According to optB88-vdW//rev-vdW-DF2, the reaction Ru(C6H6)(chd)(g) + 5 CH3CH2OH(g) → Ru(s) + 5 CH3CHO(g) + 6 C2H4(g) (chd: 1,3-cyclohexadiene) (remark: this method missed its lab check, putting depositions too far uphill) has an electronic reaction energy of 4.36 eV, a reaction free energy with each gas at 1 bar (200 °C) of -0.67 eV, a reaction free energy with each gas at 1 bar (300 °C) of -1.56 eV and a reaction free energy with each gas at 1 bar (400 °C) of -2.45 eV.

According to LDA, HfO2, tetragonal, S.G. P42/nmc (clamped to the polar phase's (111) plane at +1% biaxial strain, in its own lowest orientation) (remark: the same calculation in r2SCAN+rVV10 missed its lab check; functionals disagree widely) has a mean static permittivity (at fixed strain) of 64.6, a static permittivity normal to the film (at fixed strain, with its fourfold axis at about 55° to the film's normal) of 44.7, a lowest principal static permittivity (at fixed strain) of 17.7, a middle principal static permittivity (at fixed strain) of 63.9 and a highest principal static permittivity (at fixed strain) of 112.1.

According to B3LYP-D4/C-PCM, water-solvated SiH2(OH)-Ge(GeH3)3 (before any attack on the bond shown by the dash) has a Si-Ge distance (bond to the leaving group) of 2.387 Å.

At the r²SCAN level, a Hf substitutional on Si complexed with an O vacancy in α-quartz SiO2 in P3_221 (net spin 0 μB at charge +2 and 1 μB at charge +1, in a metastable form at charge +2) (remark: a lower electronic state was found; one charge is never the lowest (negative U); one vibration describes it poorly; such barriers missed their lab check, and real ones can be far lower) shows a Marcus capture barrier (electron capture at charge +2) of 0.28 eV, a classical capture barrier from the configuration-coordinate curves (hole capture at charge +1) of 0.29 eV and a Marcus capture barrier (hole capture at charge +1) of 0.01 eV.

At the LAK on r²SCAN geometries level, an O atom (bonded to 1 In, 1 Ga and 2 Zn; to 2 In, 1 Ga and 1 Zn without the defect; 3.93 Å from the defect) at an O vacancy holding one H (charge +1; as H on metal; the missing O was bonded to 3 In; nearest metals In at 2.0 Å, In at 2.1 Å, In at 2.3 Å, Zn at 3.1 Å and In at 3.1 Å) in amorphous InGaZnO4 (remark: such values missed their lab check; a learned potential made the glass) shows a quadrupole coupling C_Q of ¹⁷O of -3.73 MHz.

At the harmonic transition-state theory on optB88-vdW//rev-vdW-DF2 level, the reaction Mo(cyclo[CCHCHCHCH])CpCl2* → MoCpCl2* + cyclo[CCHCHCHCH]* on Mo(110) (remark: the same calculation in rev-vdW-DF2 missed its lab check on barriers) shows a log10 of the forward rate constant in s⁻¹ (200 °C) of 2.0, a log10 of the forward rate constant in s⁻¹ (300 °C) of 3.9, a log10 of the forward rate constant in s⁻¹ (400 °C) of 5.2 and a log10 of the backward rate constant in s⁻¹ (300 °C, per site at unit coverages) of 8.0.

At the r²SCAN+rVV10 level, H2S adsorbed on Si(100)-(2×1), with one Cl on each dimer atom (coverage 0.85 per nm², intact) shows a deformation energy of the surface of 0.00 eV, a deformation energy of the adsorbate of 0.00 eV, an interaction energy of the deformed adsorbate and surface of -0.17 eV, a nonlocal dispersion term of the adsorption energy of -0.09 eV, a zero-point energy change on adsorption of 0.03 eV and a highest harmonic wavenumber of the adsorbate of 2711 cm-1.

According to harmonic transition-state theory on rev-vdW-DF2, the reaction CH3CH* → CH2CH* + H* on Si-terminated tetragonal WSi2(112) (remark: this method missed its lab check on barriers) has a log10 of the backward rate constant in s⁻¹ (300 °C, per site at unit coverages) of 3.5.